Computed values

orthorhombic Ca₅Cu₂In [#69], gallium replacing indium, site fraction 1/4 | HSE | DOS within ~0.4 eV of EF: 0.517 states/eV per atom
tetragonal ZnGa₃Al₁₂ [#123], neutral aluminum monovacancy (site 1 of 5), 32 atoms/cell | r²SCAN | DOS within ~0.4 eV of EF: 0.369 states/eV per atom
PdZrWSe6, neutral W-on-Se antisite (site 6 of 6) in a sheet, 27-atom cell | GGA-PBEsol | DOS within ~0.4 eV of EF: 0.328 states/eV per atom
hexagonal NbAu₂ [#191], indium replacing gold, site fraction 1/18 | r2SCAN+SOC | DOS within ~0.4 eV of EF: 0.512 states/eV per atom
hexagonal Rh₅Pt [#189], neutral platinum monovacancy, 36 atoms/cell | r2SCAN+rVV10 | DOS within ~0.4 eV of EF: 1.652 states/eV per atom
AuAg2In [I4/mmm] | HSE | DOS within ~0.4 eV of EF: 0.257 states/eV per atom
tetragonal PtPdCu₆ [#123], zinc replacing palladium, site fraction 1/4 | DFT-LDA | DOS within ~0.4 eV of EF: 0.332 states/eV per atom
triclinic W₂Mo₂Co [#1] | BEEF-vdW | DOS within ~0.4 eV of EF: 0.946 states/eV per atom | spin polarization near the Fermi level: -9.82 % | max. atomic spin moment ms: 1.430 Bohr magnetons
Mg9LaY2 [C2/m], neutral Mg-on-Y antisite, 36-atom cell | OFR2 | DOS within ~0.4 eV of EF: 0.783 states/eV per atom
Zr3FeSi3 [C2/m], Ga substituting for Si (next to 3 Fe), 1 in 18 | GGA-PBEsol | DOS within ~0.4 eV of EF: 0.555 states/eV per atom
cubic YScIrNi [#216] | HSE12s | DOS within ~0.4 eV of EF: 0.435 states/eV per atom
trigonal Ni₃Cu₂Al [#147], neutral aluminum monovacancy, 36 atoms/cell | r²SCAN | DOS within ~0.4 eV of EF: 0.754 states/eV per atom | spin polarization near the Fermi level: -41.97 % | M_tot per cell: 5.25 Bohr magnetons | max. atomic spin moment ms: 0.440 Bohr magnetons